Calculations on a free-standing (0001) film of 10 cation layers cut from wurtzite (P63mc) GaN (2×2 cell, with 1 × (N³⁻ added on the positive face and N³⁻ taken off on the negative face) per 35 Å² cell) with r2SCAN+rVV10 (remark: not checked against measurements) yield an average bond distance in metal layer 7 counting from the positively polarised surface of 1.947 angstrom, an average bond distance in metal layer 8 counting from the positively polarised surface of 1.947 angstrom, an average bond distance in metal layer 9 counting from the positively polarised surface of 1.944 angstrom and an average bond distance in metal layer 10 counting from the positively polarised surface of 1.884 angstrom.